Calculated properties

Ba3RuO7 (P4/mbm)
functional: r2SCAN
absorption cross section per particle volume (C_abs/V) for a small sphere immersed in water, 400 to 700 nm: 28 μm²/μm³
absorption cross section per particle volume (C_abs/V) for a small sphere immersed in water, 700 to 1350 nm: 6.8 μm²/μm³

Sc₂CuAg (P4/mmm)
functional: r2SCAN
absorption cross section per particle volume (C_abs/V) for a small sphere immersed in water, 400 to 700 nm: 27 μm²/μm³
absorption cross section per particle volume (C_abs/V) for a small sphere immersed in water, 700 to 1350 nm: 9.0 μm²/μm³

ScRuGe (Pnma)
functional: r2SCAN
absorption cross section per particle volume (C_abs/V) for a small sphere immersed in water, 400 to 700 nm: 14 μm²/μm³
absorption cross section per particle volume (C_abs/V) for a small sphere immersed in water, 700 to 1350 nm: 5.3 μm²/μm³

Zr4Sb2AsP (P-3m1)
functional: r2SCAN
absorption cross section per particle volume (C_abs/V) for a small sphere immersed in water, 400 to 700 nm: 13 μm²/μm³
absorption cross section per particle volume (C_abs/V) for a small sphere immersed in water, 700 to 1350 nm: 5.9 μm²/μm³

CrPt₂Au (P4/mmm)
functional: r2SCAN
absorption cross section per particle volume (C_abs/V) for a small sphere immersed in water, 400 to 700 nm: 10 μm²/μm³
absorption cross section per particle volume (C_abs/V) for a small sphere immersed in water, 700 to 1350 nm: 5.2 μm²/μm³

Zr2TaMo3 (R-3m)
functional: r2SCAN
absorption cross section per particle volume (C_abs/V) for a small sphere immersed in water, 400 to 700 nm: 9.8 μm²/μm³
absorption cross section per particle volume (C_abs/V) for a small sphere immersed in water, 700 to 1350 nm: 3.2 μm²/μm³

TiNbB₄ (P6/mmm)
functional: r2SCAN
absorption cross section per particle volume (C_abs/V) for a small sphere immersed in water, 400 to 700 nm: 17 μm²/μm³
absorption cross section per particle volume (C_abs/V) for a small sphere immersed in water, 700 to 1350 nm: 5.5 μm²/μm³

La₂Pt₆SnB (R-3m)
functional: r2SCAN
absorption cross section per particle volume (C_abs/V) for a small sphere immersed in water, 400 to 700 nm: 18 μm²/μm³
absorption cross section per particle volume (C_abs/V) for a small sphere immersed in water, 700 to 1350 nm: 5.2 μm²/μm³

Y₂AgGa₉ (P4/mmm)
functional: r2SCAN
absorption cross section per particle volume (C_abs/V) for a small sphere immersed in water, 400 to 700 nm: 7.8 μm²/μm³
absorption cross section per particle volume (C_abs/V) for a small sphere immersed in water, 700 to 1350 nm: 2.6 μm²/μm³

Ca₂CuAg (P4/mmm)
functional: r2SCAN
absorption cross section per particle volume (C_abs/V) for a small sphere immersed in water, 400 to 700 nm: 42 μm²/μm³
absorption cross section per particle volume (C_abs/V) for a small sphere immersed in water, 700 to 1350 nm: 8.2 μm²/μm³

Y₃Rh₂Sn₃ (P-62m)
functional: r2SCAN
absorption cross section per particle volume (C_abs/V) for a small sphere immersed in water, 400 to 700 nm: 18 μm²/μm³
absorption cross section per particle volume (C_abs/V) for a small sphere immersed in water, 700 to 1350 nm: 4.9 μm²/μm³

LaPtSn₂ (Immm)
functional: r2SCAN
absorption cross section per particle volume (C_abs/V) for a small sphere immersed in water, 400 to 700 nm: 13 μm²/μm³
absorption cross section per particle volume (C_abs/V) for a small sphere immersed in water, 700 to 1350 nm: 5.9 μm²/μm³

LaGaSi (I41md)
functional: r2SCAN
absorption cross section per particle volume (C_abs/V) for a small sphere immersed in water, 400 to 700 nm: 15 μm²/μm³
absorption cross section per particle volume (C_abs/V) for a small sphere immersed in water, 700 to 1350 nm: 5.6 μm²/μm³

PuIn (P4/mmm)
functional: r2SCAN
absorption cross section per particle volume (C_abs/V) for a small sphere immersed in water, 400 to 700 nm: 17 μm²/μm³
absorption cross section per particle volume (C_abs/V) for a small sphere immersed in water, 700 to 1350 nm: 4.6 μm²/μm³

Mg₃Cu₂Ga₉ (Immm)
functional: r2SCAN
absorption cross section per particle volume (C_abs/V) for a small sphere immersed in water, 400 to 700 nm: 7.2 μm²/μm³
absorption cross section per particle volume (C_abs/V) for a small sphere immersed in water, 700 to 1350 nm: 3.0 μm²/μm³

Mn₃Ir (P4/mmm)
functional: r2SCAN
absorption cross section per particle volume (C_abs/V) for a small sphere immersed in water, 400 to 700 nm: 11 μm²/μm³
absorption cross section per particle volume (C_abs/V) for a small sphere immersed in water, 700 to 1350 nm: 3.3 μm²/μm³

Hf₂CS (R3m)
functional: r2SCAN
absorption cross section per particle volume (C_abs/V) for a small sphere immersed in water, 400 to 700 nm: 17 μm²/μm³
absorption cross section per particle volume (C_abs/V) for a small sphere immersed in water, 700 to 1350 nm: 5.1 μm²/μm³

YMg₂Al (P4/mmm)
functional: r2SCAN
absorption cross section per particle volume (C_abs/V) for a small sphere immersed in water, 400 to 700 nm: 20 μm²/μm³
absorption cross section per particle volume (C_abs/V) for a small sphere immersed in water, 700 to 1350 nm: 6.2 μm²/μm³

Cu₁₀ZnAl₆ (P-31m)
functional: r2SCAN
absorption cross section per particle volume (C_abs/V) for a small sphere immersed in water, 400 to 700 nm: 13 μm²/μm³
absorption cross section per particle volume (C_abs/V) for a small sphere immersed in water, 700 to 1350 nm: 4.7 μm²/μm³

HfTiSnC (P6₃mc)
functional: r2SCAN
absorption cross section per particle volume (C_abs/V) for a small sphere immersed in water, 400 to 700 nm: 13 μm²/μm³
absorption cross section per particle volume (C_abs/V) for a small sphere immersed in water, 700 to 1350 nm: 6.8 μm²/μm³

CaCoSi₂ (P2₁/m)
functional: r2SCAN
absorption cross section per particle volume (C_abs/V) for a small sphere immersed in water, 400 to 700 nm: 16 μm²/μm³
absorption cross section per particle volume (C_abs/V) for a small sphere immersed in water, 700 to 1350 nm: 5.6 μm²/μm³

Nb₂PtTe₆ (C2/m)
functional: r²SCAN+rVV10
absorption cross section per particle volume (C_abs/V) for a small sphere immersed in water, 400 to 700 nm: 11 μm²/μm³
absorption cross section per particle volume (C_abs/V) for a small sphere immersed in water, 700 to 1350 nm: 3.5 μm²/μm³

Ta3NbGe2C2 (P3m1)
functional: r2SCAN
absorption cross section per particle volume (C_abs/V) for a small sphere immersed in water, 400 to 700 nm: 12 μm²/μm³
absorption cross section per particle volume (C_abs/V) for a small sphere immersed in water, 700 to 1350 nm: 4.4 μm²/μm³

Hf2CuGa3 (R-3m)
functional: r2SCAN
absorption cross section per particle volume (C_abs/V) for a small sphere immersed in water, 400 to 700 nm: 12 μm²/μm³
absorption cross section per particle volume (C_abs/V) for a small sphere immersed in water, 700 to 1350 nm: 5.3 μm²/μm³